Calculated properties

PdNi2O4 in Cmmm / SevenNet-0 (machine-learned potential) (remark: not the ground state) / θD^el: 388.7 K
GaAlPdBa in R3m / hybrid DFT (HSE06) / θD^el: 226.8 K